DFT results

compound  symmetry  system  theory  remark  electron band mass [m_e]  lab value
ordered W0.25Mo0.75S2  Pmm2  +2.4% equibiaxial strain in (010)  optB88-vdW  -  0.62  -
ordered InGa0.5Al0.5O3  P-6m2  under uniaxial strain of +2.4% in the [0001] direction  DFT (PBEsol)  -  0.23  -
21R-SiC  R3m  -  DFT (PBE)  -  0.53  SiC (phase not stated): electron mass 0.6 m_e (mean value)
ordered In1.5Ga0.5O3  R3  +0.75% equibiaxial strain in (0001)  DFT (PBEsol)  -  0.16  -
LaBiAl2O6  R32  +3.38% [1-100]/[0001] shear strain  DFT (PBEsol)  doubtful: the cells may differ in a second way, such as a distortion that only some of them made, so their differences needn't come from the stated change  0.34  -
YInN2  P3m1  -  DFT (r2SCAN)  -  0.21  -
ScGe2SbTe5  P3m1  +0.5% uniaxial strain along [11-20]  PBE+D2  -  0.42  -
Ag2O3  Fdd2  -  DFT (PBE)  doubtful: the result may have an error that comes from the set-up or the analysis  0.95  -
beta-ZrNI  -  -  rev-vdW-DF2  -  0.89  -
TiSiC2  P3m1  in the HfSiC2 lattice  DFT (LDA)  -  1.00  -
PbSc2ZrO6  R32  under an applied pressure of 12 GPa  DFT (PBEsol)  -  0.67  -
ordered Ba0.5Sr0.5ZrO3  Pmm2  -  DFT (PBEsol)  -  0.57  -
beta-Ge3N4  P63/m  -1.2% equibiaxial strain in (0001)  WC  -  0.25  -
ordered MgGe0.5Sn0.5O3  R3  -  mBJ  -  0.42  -
Ga2S2Te  I41md  +3.6% biaxial (001) strain at constant perpendicular cell length  DFT (PBEsol)  -  0.21  -
GeSi3O8  Immm  +1.5% shear strain between [010] and [001]  AM05  -  0.40  -